orthorhombic NiSi in Pnma, no. 62, Rh randomly substituted for Ni, 24% of Ni sites, equivalent to 12.0 per 100 total lattice sites | DFT (PBEsol) (remark: a cell changed shape, which a film might not allow) | typical Rh–Rh NN distance 2.83 Å | typical separation of Rh from its nearest Ni neighbour 2.72 Å | typical separation of Rh from its nearest Si neighbour 2.34 Å | typical Ni–Ni NN distance 2.68 Å | typical separation of Ni from its nearest Si neighbour 2.29 Å | typical Si–Si NN distance 2.62 Å